Calculated properties

formula	space group	system	method	root-mean-square displacement of atoms from their ideal lattice positions [Å]	ε₁,max over all cells, relative to the perfect crystal at equal volume, ±2 points [%]
cubic Al3 Sc1	Pm-3m	random distribution of Zn on the Al sublattice, Al-site fraction 8%, overall site fraction 5.8/100	GGA-PBEsol	0.02	0.1
cubic Rh	Fm-3m	random distribution of Re on the Rh sublattice, 2.9 defects per 100 lattice sites	GGA-PBEsol	0.02	0.1